Computed values

δ′-NbN (space group P63/mmc), started as P63/mmc (form 2) by MS2 (remark: doubtful: it includes the strain energy of another functional's geometry) → energy relative to the P63/mmc (form 1) structure -187.7 meV/atom